{"compound": "Hf3TiS3Se5", "space_group": "Pm", "system": "sheet, 2 layers", "method": "r2SCAN+rVV10", "electron affinity (EA) [eV]": 5.5}
{"compound": "delafossite PdCoO2", "space_group": "R-3m", "system": "Cu substituting for Pd, 1 in 7", "method": "AM05+U", "remark": "doubtful: the average over energy may be far from the value at the Fermi level itself, and can even change the other way", "electronic DOS in a window of about ±0.4 eV centered on the Fermi energy [states/eV per atom]": 0.194}
{"compound": "NiSeS", "space_group": "P2₁3", "system": "(0 0 1) surface, d_slab = 8.5 Å", "method": "r2SCAN+rVV10", "work function [eV]": 4.9}
{"compound": "palladium rhodium sulfide (PdRh₂S₄)", "space_group": "I4₁/amd", "system": "neutral Rh on the S site (Rh_S), supercell size: 28 atoms, reference: pure elements", "method": "r²SCAN", "formation enthalpy [eV]": 3.3}
{"compound": "AlTa₄C₃ MAX phase", "system": "Cl at the C position (Cl_C) (site 1 of 2), Cl doping level: 16.7%", "method": "r²SCAN", "volumetric strain based on volume per atom [%]": 8.255}
{"compound": "Ba-Ca-Zn-Ga compound BaCa₂Zn₂Ga₂", "space_group": "R3̄m", "system": "neutral Ga monovacancy (V_Ga), 28-atom supercell", "method": "HSE12", "remark": "doubtful: the average over energy may be far from the value at the Fermi level itself, and can even change the other way", "electronic DOS in a window of about ±0.4 eV centered on the Fermi energy [states/eV per atom]": 0.323}
{"compound": "Ti2Ta5", "space_group": "I4/mmm", "system": "neutral Ta vacancy (next to 8 Ta), 35-atom cell, Ta-rich", "method": "HSE06", "remark": "doubtful: it includes the strain energy of another functional's geometry", "formation enthalpy [eV]": 2.5}
{"compound": "Cu₂GeSeTe₂", "space_group": "Imm2", "system": "(0 1 0) surface, d_slab = 12.3 Å", "method": "HSE06", "remark": "doubtful", "electronic DOS in a window of about ±0.2 eV centered on the Fermi energy [states/eV per atom]": 0.120}
{"compound": "Y-Ti-Pd compound YTi₂Pd₉", "space_group": "P4/mmm", "system": "Pt at the Pd position (Pt_Pd) (site 4 of 4), sublattice concentration 1/18", "method": "vdW-DF2", "electronic DOS in a window of about ±0.4 eV centered on the Fermi energy [states/eV per atom]": 0.310}
{"compound": "Rb4KI5", "space_group": "I4/mmm", "method": "MACE-MPA-0 (machine-learned potential)", "remark": "without LO-TO splitting", "top zone-centre optical mode [cm^-1]": 104}
{"compound": "Cu-Al compound Cu₂Al₅", "space_group": "R3̄m", "system": "In at the Al position (In_Al) (next to 12 Al), sublattice concentration 1/35", "method": "r²SCAN", "substitution energy E_sub [eV]": 0.9}
{"compound": "barium niobium oxide (Ba₃Nb₄O₁₂)", "space_group": "Im3̄m", "system": "neutral O monovacancy (V_O), 38-atom supercell", "method": "HSE06", "remark": "doubtful", "electronic DOS in a window of about ±0.4 eV centered on the Fermi energy [states/eV per atom]": 0.213}
{"compound": "V-Pt-Ni compound VPt₁₄Ni", "space_group": "P4/mmm", "system": "neutral interstitial H (Hᵢ), 32-atom supercell", "method": "r²SCAN", "spin polarization near the Fermi level [%]": -1.28, "maximum local spin moment [Bohr magnetons]": 1.110}
{"compound": "SnGeSe₃", "space_group": "P2₁/c", "system": "freestanding sheet, 1-layer slab", "method": "HISS", "VBM depth below vacuum [eV]": 6.0}
{"compound": "Ca3Zn2Ga9", "space_group": "C2/m", "system": "In substituting for Ga (12-fold site), 1 in 18", "method": "r²SCAN", "substitution energy E_sub [eV]": -0.1}
{"compound": "Ca-Pd-Bi compound Ca₃Pd₄Bi₂", "space_group": "C2/m", "system": "(1 1 0) surface, d_slab = 8.4 Å", "method": "GGA-PBEsol", "theoretical energy gap [eV]": 0.0}